First-principles data

V_O near the a-ZrO2/a-Al2O3 interface (3.2 Å into the amorphous ZrO2 from interface 1, at a site bonded to 3 Zr) was studied in r2SCAN (remark: one site in one model; shallow levels aren't counted; a lower structure may be missing), where its lowest-formation-energy charge state with the Fermi level at the valence band edge of amorphous ZrO2 equals 2 e and its thermodynamically stable charge state for E_F at the a-ZrO2 CBM equals 0.00 e.